Simulation summary

Calculations on an F atom (bonded to Ta; F-Ta 1.84 Å) of intact adsorbed TaF5 on H-terminated Si(100)-(2×1) (one H per dimer atom) (coverage 0.85 × 10¹⁴ cm⁻²) with r²SCAN+rVV10 yield a height above the topmost non-hydrogen atom of the adsorbate-free surface of 3.8 Å.

Calculations on a Cl atom (in Cl3Ti; bonded to Ti; Cl-Ti 2.22 Å) of reacted TiCl4 (split into Cl3Ti (on Al and O) and Cl (on Al)) on clean surface of Al2O3 in the amorphous phase (coverage 0.90 × 10¹⁴ cm⁻²) with r²SCAN+rVV10 (remark: one small patch, and a learned potential made the glass; other products may be lower) yield a height above the topmost non-hydrogen atom of the adsorbate-free surface of 1.7 Å.

Calculations on an F atom (in C4F5; bonded to C; F-C 1.38 Å; one of 2 alike) of reacted hexafluorobutadiene (split into C4F5 (on Hf and O) and F (on Hf)) on pristine monoclinic HfO2(-111) (coverage 0.76 × 10¹⁴ cm⁻²) with r²SCAN+rVV10 (remark: other products may be lower) yield a height above the topmost non-hydrogen atom of the adsorbate-free surface of 1.8 Å.

With r²SCAN+rVV10, we obtain for a Co atom (bonded to H and 2 C, and to 2 Si and Ti of the surface) of intact adsorbed CoCp2 on pristine (001) facet of C54-type TiSi2 (coverage 0.64 × 10¹⁴ cm⁻²) (remark: the thin slab distorts; the surface is metastable, as it has a lower form; partly dissociated, with a bond stretched by over 18%) a height above the topmost non-hydrogen atom of the adsorbate-free surface of 1.5 Å.

Calculations on a Cl atom (bonded to Nb; Cl-Nb 2.33 Å; one of 4 alike) of intact adsorbed NbCl5 on a-SiO2 functionalized with OH at 4.1 groups/nm² (coverage 0.69 × 10¹⁴ cm⁻²) with r²SCAN+rVV10 (remark: one small patch, and a learned potential made the glass; the surface is metastable, as it has a lower form) yield a height above the topmost non-hydrogen atom of the adsorbate-free surface of 1.6 Å.